{"compound": "rhombohedral As2TeZn", "space_group": "R3m", "system": "biaxial ε∥ = +0.5%, (0001) plane", "method": "r2SCAN+D4", "remark": "doubtful", "me* [m_0]": 0.23}
{"compound": "cubic Pd4RuTa", "space_group": "F-43m", "method": "PBEsol+SOC", "electronic density of states near the Fermi level (within about 0.2 eV) [states/eV per atom]": 0.908, "maximum local spin moment [μ_B]": 0.735, "maximum on-site orbital magnetic moment (absolute value) [μ_B]": 0.033}